Computed values

Crystal	Symmetry	Functional	net magnetization [μ_B/atom]
Tl3Bi2PuTe6	C2/m, monoclinic	r2SCAN+rVV10	0.0